Calculated properties

1. AlPt$_{2}$Si$_{2}$ (space group #12): PBEsol formation energy -0.6 eV per atom